We ran r²SCAN on C2Ge2Si3 in R3m (under 2 GPa pressure) and found that its density of states within about 0.4 eV of the Fermi level is 0.132 states/eV per atom.
We ran r²SCAN on NTi2Zn in Cmcm and found that its density of states within about 0.4 eV of the Fermi level is 0.510 states/eV per atom.
We ran HSE on Ba6Ca3Mg2Sr in Imm2 and found that its density of states within about 0.4 eV of the Fermi level is 1.039 states/eV per atom and its energy of mixing from Ba2SrCa and Ba2MgCa in the F-43m structure is 23.70 meV/atom.
When CoCu3Pt2 in Cmcm is calculated with GGA-PBEsol, the density of states within about 0.4 eV of the Fermi level is 0.889 states/eV per atom, the spin polarisation near the Fermi level is -43.14 %, the shear modulus (Hill average) is 69.60 GPa, the Young's modulus (Hill average) is 188.0 GPa, the highest zone-centre vibration of the computed cell is 251.2 cm⁻¹ and the largest spin moment on one atom is 1.512 μB.